{"formula": "Co5Al3Ga3", "sg": "Imm2", "xc": "DFT (LDA)", "density of states N(E) averaged over approximately E_F ± 0.4 eV [states/eV per atom]": 0.502}
{"formula": "HfZr4Zn5", "sg": "P4/mmm", "case": "Ta dopant on a Hf site (TaHf), 1 in 4", "xc": "vdW-DF2", "theoretical energy gap between occupied and unoccupied states [eV]": 0.000}
{"formula": "Pd2AuSn4", "sg": "R-3m", "xc": "DFT-PBEsol", "density of states N(E) averaged over approximately E_F ± 0.4 eV [states/eV per atom]": 0.352}
{"formula": "Hf3Ti2In", "sg": "Cmmm", "case": "(010) surface, 13.2 Å film", "xc": "DFT-PBEsol", "specific surface energy [J m-2]": 2.2}
{"formula": "Nb2Pt3", "sg": "C2/m", "case": "Au dopant on a Pt site (AuPt) (next to 8 Nb and 4 Pt), 1 in 21", "xc": "DFT-r2SCAN", "cell parameter a [Å]": 4.899, "unit-cell parameter b [Å]": 14.31, "cell length c [Å]": 2.801, "average bond length at the dopant site (12 nearest neighbors) [Å]": 2.885, "volume change per atom [%]": 0.387}
{"formula": "BaPt2Zn2", "sg": "I4/mmm", "case": "La dopant on a Ba site (LaBa), 1 in 5", "xc": "DFT-PBEsol", "substitutional energy [eV]": -0.8}
{"formula": "Cd3Zn5S6Te2", "sg": "P3m1", "case": "I dopant on a S site (IS) (site 2 of 6), 1 in 18", "xc": "DFT-PBEsol", "substitutional energy [eV]": 1.5}
{"formula": "TaSi2", "sg": "P3112", "case": "Ir dopant on a Si site (IrSi), 1 in 18", "xc": "OFR2", "density of states N(E) averaged over approximately E_F ± 0.4 eV [states/eV per atom]": 0.357}
{"formula": "Rb2In2As2O", "sg": "C2/m", "case": "(010) facet, 4.3 Å film", "xc": "DFT-HSE06", "theoretical direct band gap [eV]": 1.308}
{"formula": "In2GaBAs4", "sg": "Pm", "case": "Te dopant on an As site (TeAs) (site 7 of 8), 1 in 16", "xc": "MACE-MPA-0 (machine-learned potential)", "substitutional energy [eV]": 0.0}
{"formula": "AgIn2", "sg": "Fm-3m", "case": "neutral In-on-Ag antisite, 24-atom cell, In-rich", "xc": "DFT (LDA)", "remark": "doubtful: it includes the strain energy of another functional's geometry", "formation energy [eV]": 0.1}
{"formula": "Ba3Sr2Ca", "sg": "Cmmm", "case": "(100) facet, 16.6 Å film", "xc": "DFT-r2SCAN", "average nearest-neighbor distance ⟨d_NN⟩ [Å]": 4.122, "z_max − z_min of the slab's atomic positions [Å]": 13.78, "smallest interatomic separation [Å]": 3.982}
{"formula": "CrAg3S4", "sg": "I-42m", "case": "neutral missing Cr atom (VCr), 32-atom cell", "xc": "PBEsol+DMFT", "largest paramagnetic-state d-shell local moment at long times [Bohr magnetons]": 1.141, "largest instantaneous d-shell magnetic moment [Bohr magnetons]": 2.199}
{"formula": "Ba2Zn4SiGe3O14", "sg": "Pm", "xc": "DFT-r2SCAN", "remark": "doubtful", "harmonic average of the effective mass of holes over crystal directions [mₑ]": 2.915}
{"formula": "NbPd7", "sg": "I4/mmm", "xc": "DFT-r2SCAN", "cell parameter a [Å]": 3.952, "cell length c [Å]": 15.49, "D_calc [g/cc]": 11.50, "average nearest-neighbor distance ⟨d_NN⟩ [Å]": 2.742, "smallest interatomic separation [Å]": 2.726}
{"formula": "ScInCrWO8", "sg": "P3m1", "xc": "r2SCANh", "median energy of optical transitions [eV]": 7.676}
{"formula": "B20 CoSi", "sg": "P213", "case": "Al substituting for Co, 6.25% Al", "xc": "DFT-HSE06", "theoretical energy gap between occupied and unoccupied states [eV]": 0.000}
{"formula": "MnCl2Br2", "sg": "P-1", "case": "neutral H interstitial (H_{i}), 30-atom cell", "xc": "GAM", "total spin magnetic moment of the cell [Bohr magnetons]": 19, "maximum spin magnetic moment on a single atom [Bohr magnetons]": 3.947}
{"formula": "SrCuMnTe3", "sg": "P21/m", "case": "(001) facet, 9.0 Å film", "xc": "DFT-HSE06", "net spin moment [μB/atom]": 0.7}
{"formula": "Fe4CoSi", "sg": "P4/mmm", "xc": "HISS", "theoretical VBM–CBM gap [eV]": 0.0}
{"formula": "La8Co3Pd", "sg": "R-3m", "xc": "MACE-MPA-0 (machine-learned potential)", "formation energy per atom [eV per atom]": -0.2}
{"formula": "VMnGa", "sg": "I4mm", "case": "neutral missing vanadium atom (Va_{V}), 27-atom cell", "xc": "DFT-r2SCAN", "average nearest-neighbor outward relaxation at the defect site [Å]": -0.021, "greatest distance moved by any host atom [Å]": 0.151}
{"formula": "BaCu", "sg": "R-3m", "case": "(11-20) facet, 6.6 Å film", "xc": "DFT-r2SCAN", "average nearest-neighbor distance ⟨d_NN⟩ [Å]": 2.821, "z_max − z_min of the slab's atomic positions [Å]": 4.468, "smallest interatomic separation [Å]": 2.421}
{"formula": "Sn5Ge7", "sg": "P3", "case": "As dopant on a Ge site (AsGe) (next to 1 Ge and 3 Sn), 1 in 21", "xc": "DFT (LDA)", "remark": "doubtful", "substitutional energy [eV]": 0.1}